Computed values

Calculations on a thin film exposing the (110) face of AlPd (≈10-Å-thick layer) with r2SCAN yield a density of states within about 0.2 eV of the Fermi level of 0.410 states/eV per atom.